| compound | system | method | remark | total electron-impact ionization cross section at 50 eV [Å²] | total electron-impact ionization cross section at 70 eV [Å²] | total electron-impact ionization cross section at 100 eV [Å²] | total electron-impact ionization cross section at 200 eV [Å²] | total electron-impact ionization cross section at 500 eV [Å²] | total electron-impact ionization cross section at 1000 eV [Å²] |
|---|---|---|---|---|---|---|---|---|---|
| gaseous Cr(C6H6)(CO)2 | name: (benzene)dicarbonylchromium | binary-encounter-Bethe (BEB) theory on G0W0 levels//ωB97X-D3(BJ) | not checked against measurements; a ground state's spin is unsure | 23.3 | 25.0 | 24.8 | 20.4 | 12.4 | 7.61 |
| gaseous Hf(allyl)(NMe2)3 | name: (allyl)tris(dimethylamido)hafnium | binary-encounter-Bethe (BEB) theory on Hartree-Fock orbitals with an ωB97M-V threshold | not checked against measurements | 33.0 | 35.0 | 34.2 | 27.2 | 16.0 | 9.67 |
| gaseous Cu(OH)(iPr-amd) | name: (N,N'-diisopropylacetamidinato)(hydroxo)copper | binary-encounter-Bethe (BEB) theory on G0W0 levels//ωB97X-D3(BJ) | not checked against measurements | 27.8 | 30.4 | 30.6 | 25.7 | 16.0 | 9.92 |
| gaseous SiH2(NMe3) | name: dihydrido(trimethylamine)silicon | binary-encounter-Bethe (BEB) theory on G0W0 levels//ωB97X-D3(BJ) | not checked against measurements | 16.1 | 16.5 | 15.6 | 11.9 | 6.82 | 4.09 |
| gaseous Mo(acac)3 | name: tris(acetylacetonato)molybdenum | binary-encounter-Bethe (BEB) theory on G0W0 levels//ωB97X-D3(BJ) | not checked against measurements | 52.1 | 55.6 | 54.7 | 44.2 | 26.3 | 16.1 |
| gaseous Ta(NH2)2 | name: diamidotantalum | binary-encounter-Bethe (BEB) theory on G0W0 levels//ωB97X-D3(BJ) | not checked against measurements | 12.8 | 12.9 | 12.1 | 9.34 | 5.38 | 3.24 |
| gaseous Cr(CO)4(N2) | name: tetracarbonyl(dinitrogen)chromium | binary-encounter-Bethe (BEB) theory on Hartree-Fock orbitals with an ωB97M-V threshold | not checked against measurements; its ionization threshold is unsure | 13.8 | 15.8 | 16.4 | 14.4 | 9.20 | 5.77 |
| gaseous Bi(OMe) | name: methoxobismuth | binary-encounter-Bethe (BEB) theory on G0W0 levels//ωB97X-D3(BJ) | not checked against measurements | 9.81 | 10.0 | 9.50 | 7.31 | 4.20 | 2.53 |
| gaseous CH2SH | name: sulfanylmethyl radical | binary-encounter-Bethe (BEB) theory on G0W0 levels//ωB97X-D3(BJ) | not checked against measurements | 7.03 | 7.20 | 6.80 | 5.16 | 2.92 | 1.74 |
| gaseous WO | name: tungsten monoxide | binary-encounter-Bethe (BEB) theory on G0W0 levels//ωB97X-D3(BJ) | not checked against measurements; a ground state's spin is unsure | 7.51 | 7.64 | 7.30 | 5.75 | 3.40 | 2.07 |
| gaseous Cu(Me-amd)2 | name: bis(N,N'-dimethylacetamidinato)copper | binary-encounter-Bethe (BEB) theory on Hartree-Fock orbitals with an ωB97M-V threshold | not checked against measurements | 28.4 | 30.6 | 30.4 | 24.9 | 15.2 | 9.35 |
| gaseous Zn(OH)(iPr-amd) | name: (N,N'-diisopropylacetamidinato)(hydroxo)zinc | binary-encounter-Bethe (BEB) theory on G0W0 levels//ωB97X-D3(BJ) | not checked against measurements | 28.6 | 30.8 | 30.6 | 25.3 | 15.5 | 9.61 |
| gaseous SrMe2 | name: dimethylstrontium | binary-encounter-Bethe (BEB) theory on G0W0 levels//ωB97X-D3(BJ) | not checked against measurements | 13.3 | 13.1 | 12.0 | 8.75 | 4.83 | 2.85 |
| gaseous Nb(NtBu)(NEt2) | name: (tert-butylimido)(diethylamido)niobium | binary-encounter-Bethe (BEB) theory on G0W0 levels//ωB97X-D3(BJ) | not checked against measurements; a ground state's spin is unsure | 34.7 | 36.1 | 34.7 | 27.1 | 15.7 | 9.48 |
| gaseous VO | name: vanadium monoxide | binary-encounter-Bethe (BEB) theory on G0W0 levels//ωB97X-D3(BJ) | not checked against measurements | 5.92 | 6.24 | 6.18 | 5.18 | 3.23 | 2.01 |
| gaseous CoCp(C4H6) | name: (butadiene)(cyclopentadienyl)cobalt | binary-encounter-Bethe (BEB) theory on G0W0 levels//ωB97X-D3(BJ) | not checked against measurements | 24.9 | 26.7 | 26.4 | 21.8 | 13.3 | 8.22 |